Simulation summary

Task: estimate the r²SCAN result for VMgSi$_2$O$_6$ (space group C2/c).
Answer: ρ$_{calc}$ 3.43 g/cc, energy relative to competing phases 30 meV/atom and cohesive energy of the solid 6.13 eV/atom

Q: What does r2SCAN+rVV10 give for Zr$_3$HfO (space group R3)?
A: The ρ$_{calc}$ is 8.30 g/cc, the energy relative to competing phases is 3 meV/atom, the cohesive energy of the solid is 6.74 eV/atom and the total DOS at the Fermi energy is 0.30 per eV per atom.

Task: estimate the r2SCAN+rVV10 result for In$_2$CaP$_2$ (space group P6$_3$/mmc).
Answer: ρ$_{calc}$ 4.50 g/cc, energy relative to competing phases -68 meV/atom and cohesive energy of the solid 3.70 eV/atom

Q: What does r²SCAN give for PdIr$_3$La$_6$ (space group Amm2)?
A: The ρ$_{calc}$ is 9.55 g/cc, the energy relative to competing phases is 85 meV/atom, the cohesive energy of the solid is 5.57 eV/atom and the total DOS at the Fermi energy is 0.84 per eV per atom.